TiOF in Pmn21 was studied in r²SCAN, where its modulus of rigidity equals 47 GPa and its Young's modulus E equals 129 GPa.